First-principles data

crystal  system  method  remark  result
(101) face of alpha-cristobalite SiO₂ carrying 4.9 hydroxyls per square nanometre as single silanols  C atom (in C9H17N2O3Zr; bonded to H, 2 C and Zr; one of 5 alike) of the adsorbed product of the step O-Zr(C5H5)(NMe2)2* + O3 → O-Zr(C5H5)(NMe2)(NMeCH2-OOOH)* (earlier: ZrCp(NMe2)3 binds at O-H and loses NMe2 as HNMe2), coverage 0.61 per nm²  HSE06 ΔSCF on r2SCAN+rVV10 geometries  not checked against measurements; the product may have lower forms  core-level C 1s binding-energy shift (relative to C bonded to H, 2 C and Zr in gaseous ZrCp(NMe2)3) 0.65 eV
Pca2_1 ZrO₂ (011) slab in vacuum (8 cation layers)  polar axis c, with 1 × (O replaced by N on the positive face and H⁺ added on the negative face) per 38 Å² cell  r2SCAN+rVV10  not checked against measurements; sensitive to the arrangement of H; the k-mesh can miss a band edge  ionization energy (IE) of the surface toward which the polarization points 5.87 eV; ionisation potential at the negatively polarised face 5.66 eV; E_ea (positively polarised face) 2.17 eV; electron affinity of the negative polar surface 1.96 eV; calculated band-gap energy (counting any surface states) 3.70 eV